DFT results

Crystal, Case, Theory, Remark, "First moment of the minority-spin Mo d-derived conduction-band level, measured from the VBM [eV]", Minority-spin Mo d conduction-band level bottom above the VBM [eV], "top of the minority-spin Mo d-derived conduction-band states, measured from the valence band maximum [eV]", Electron filling of the minority-spin molybdenum d level within the conduction band [%], Fraction of the minority-spin Mo d conduction-band state localized on Mo [%]
"Mo-doped In2O3 (Ia-3, 9.5×10²⁰ cm⁻³, 3.12% of In sites substituted)", "r2SCAN cell dimensions of the dopant-free crystal, periodic neutral dopants on 6-coordinate sites with O ligands, local point group -3, spin-orbit effects excluded", LAK on r2SCAN geometries, "not checked against measurements; another form is close in energy, and other methods may prefer it; dopant states pin the Fermi level, so the carrier count is an estimate", 5.40, 5.00, 5.72, 0.0, 52